DFT results

At the r2SCAN meta-GGA level, an O atom (bonded to 2 In, 1 Ga and 1 Zn; 2.87 Å from the defect) at an O vacancy holding one H (charge +1; as H on metal; the missing O was bonded to 3 In and 1 Ga; nearest metals In at 2.2 Å, Ga at 2.3 Å, In at 2.3 Å, In at 2.7 Å and Ga at 3.6 Å) in amorphous InGaZnO4 (remark: such values missed their lab check; a learned potential made the glass) shows a ¹⁷O quadrupolar coupling constant C_Q of 4.25 MHz and an EFG asymmetry parameter η of 0.42. According to LAK on r²SCAN geometries, an O atom (bonded to 4 In; 2.81 Å from the defect) at interstitial H (charge +1; as a hydroxyl; nearest metals In at 2.6 Å, Ga at 2.6 Å, In at 2.7 Å, Ga at 2.7 Å and Ga at 3.0 Å) in non-crystalline In–Ga–Zn oxide with [In]:[Ga]:[Zn] = 2:2:1 (remark: such values missed their lab check; a learned potential made the glass) has a ¹⁷O quadrupolar coupling constant C_Q of 1.32 MHz. At the r2SCAN meta-GGA level, an O atom (bonded to 2 In and 2 Zn at 1.96 to 2.14 Å) in amorphous In-Ga-Zn oxide (In:Ga:Zn = 3:1:2) (defect-free, quenched sample 5) (remark: such values missed their lab check; a learned potential made the glass) shows a ¹⁷O quadrupolar coupling constant C_Q of -2.27 MHz and an EFG asymmetry parameter η of 0.66. According to r2SCAN meta-GGA, an O atom (bonded to 4 In; to 3 In without the defect; 3.62 Å from the defect) at interstitial H (charge -1; as a hydroxyl; nearest metals In at 2.6 Å, Ga at 2.6 Å, Ga at 2.8 Å, In at 2.8 Å and In at 3.1 Å) in non-crystalline In–Ga–Zn oxide with [In]:[Ga]:[Zn] = 10:1:1 (remark: such values missed their lab check; a learned potential made the glass; it may ionize in a larger cell; metals trap two of the electrons, and in HSE06 such forms are almost never as stable as charge +1; includes a lasting rearrangement of the glass) has a ¹⁷O quadrupolar coupling constant C_Q of -3.37 MHz and an EFG asymmetry parameter η of 0.71. According to LAK on r²SCAN geometries, an O atom (bonded to 1 In, 1 Ga and 1 Zn; 3.70 Å from the defect) at an O vacancy holding two H (charge 0; as two H on metals; the missing O was bonded to 1 Ga and 2 Zn; nearest metals Zn at 1.8 Å, Zn at 1.9 Å, Ga at 2.4 Å, Zn at 3.3 Å and Ga at 3.3 Å) in non-crystalline In–Ga–Zn oxide with [In]:[Ga]:[Zn] = 1:1:4 (remark: such values missed their lab check; a learned potential made the glass) has a ¹⁷O quadrupolar coupling constant C_Q of 4.63 MHz. At the LAK on r²SCAN geometries level, an O atom (bonded to 3 Ga; 3.04 Å from the defect) at an O vacancy holding one H (charge -1; as H on metal; the missing O was bonded to 3 Ga; nearest metals Ga at 1.6 Å, Ga at 1.9 Å, Ga at 2.4 Å, Ga at 3.2 Å and Ga at 3.5 Å) in non-crystalline Ga2O3 (remark: such values missed their lab check; a learned potential made the glass; metals trap two of the electrons, and in HSE06 such forms are almost never as stable as charge +1) shows a ¹⁷O quadrupolar coupling constant C_Q of 5.08 MHz. According to HSE06 on r²SCAN geometries, an O atom (bonded to 1 In, 2 Ga and 1 Zn; to 1 In and 2 Ga without the defect; 3.40 Å from the defect) at an O vacancy (charge +2; the missing O was bonded to 2 Ga and 1 Zn; nearest metals Zn at 2.0 Å, Ga at 2.2 Å, Ga at 2.3 Å, Ga at 2.5 Å and Ga at 3.3 Å) in amorphous In-Ga-Zn oxide (In:Ga:Zn = 2:1:1) (remark: such values missed their lab check; a learned potential made the glass) has a ¹⁷O quadrupolar coupling constant C_Q of 3.60 MHz.